Compound & Space group & Method & Remark & Result \\
\hline
triclinic SiAsS & P$\bar{1}$ & DFT (r2SCAN) & - & enthalpy of formation -0.4 eV atom⁻¹ \\
K2HgSnS4 & I-42m & r²SCAN+rVV10 & - & volume 25 Å3/atom \\
orthorhombic Ba$_3$SiS$_5$ & Pnma & hybrid DFT (HSE06) & - & calculated smallest valence-to-conduction band separation at the same k-point 3.82 eV; calculated band gap in the presence of spin-orbit coupling 3.80 eV \\
trigonal ordered Ga$_{0.5}$Al$_{0.5}$N & P3m1 & derived from a search for surface states (r²SCAN) & may differ on a face or cut of like energy & fraction of the bulk semilocal band gap retained at the surface 77 % \\